Calculated properties

With harmonic transition-state theory on RPBE//rev-vdW-DF2, we obtain for the reaction CH2NH2* → CH2NH* + H* on Al-terminated NiAl(100) a lg(k_fwd/s⁻¹) at 200 °C of 4.3, a lg(k_fwd/s⁻¹) at 300 °C of 5.9, a lg(k_fwd/s⁻¹) at 400 °C of 7.0 and a lg(k_rev/s⁻¹) at 300 °C, site-normalised, unit coverages of 1.7. With harmonic transition-state theory on RPBE//rev-vdW-DF2, we obtain for NH3* + Cl* -> NH2* + HCl* on Si/Ti-terminated Ti5Si3 (0001) (remark: the program warned about an electronic state) a 200 °C forward rate constant per site at unit coverages, log10(k/s⁻¹) of -10.4, a 300 °C forward rate constant per site at unit coverages, log10(k/s⁻¹) of -6.2, a 400 °C forward rate constant per site at unit coverages, log10(k/s⁻¹) of -3.2 and a lg(k_rev/s⁻¹) at 300 °C, site-normalised, unit coverages of 9.2.